Simulation summary

clean (111) surface of copper, Co atom (bonded to 4 C, and to 3 Cu of the surface; one of 2 alike) of intact adsorbed dicobalt hexacarbonyl tert-butylacetylene, coverage = 0.67/nm2 by r2SCAN+rVV10 (remark: partly dissociated, with a bond stretched by over 18%) → shortest bond length Co-C 1.75 Å, longest bond length Co-C 2.17 Å, shortest bond length Co-Cu (to the surface) 2.44 Å, longest bond length Co-Cu (to the surface) 2.58 Å, height above the adsorbate-free surface's top heavy atom 2.1 Å